DFT results

Crystal & Space group & Case & Theory & Remark & Result \\
\hline
Sc4Y2O9 & R3 & N substituting for O (site 3 of 5), 11.1% N & DFT (PBEsol) & - & lattice constant a 5.971 Å; c-axis length 17.19 Å; average distance from the dopant site to its 3 nearest neighbors 2.352 Å; per-atom volume change ΔV/V$_0$ 0.651 % \\
Ta2VC3 & P-3m1 & - & DFT (LDA) & - & average DOS within approximately ±0.4 eV of the Fermi level 0.420 states/eV per atom \\
MgHg$_2$Te$_3$ & I$\bar{4}$m2, tetragonal & - & MACE-MPA-0 (machine-learned potential) & - & volume per atom 36.3 Å3/atom \\
Mo5Si3 & P63/mcm & Cr substituting for Mo (15-fold site), 1 in 20 & DFT (PBE) & - & lattice constant a 7.287 Å; c-axis length 5.069 Å; average distance from the dopant site to its 15 nearest neighbors 2.925 Å; per-atom volume change ΔV/V$_0$ -0.310 % \\
MnBi & P63/mmc & (10-10) surface, 14.6 Å film & DFT (PBEsol) & - & total magnetic moment per atom 1.72 μB/atom \\
In$_6$SbAs$_2$P$_3$ & P31m, trigonal & (10$\bar{1}$0)-oriented surface, d$_{slab}$ = 13.0 Å & PET-MAD-S 1.6 (machine-learned potential) & - & E$_{surf}$ 0.53 J m-2 \\
MoAs$_2$ & I4/mmm, tetragonal & neutral H$_{\mathrm{i}}$, 27-atom supercell, As-rich conditions & PET-OMat-S (machine-learned potential) & doubtful: it includes the strain energy of another functional's geometry & E$_{form}$ 2.45 eV \\
TaWMoP3 & Amm2 & (010) surface, 9.7 Å film & DFT (PBEsol) & - & average DOS within approximately ±0.2 eV of the Fermi level 0.656 states/eV per atom \\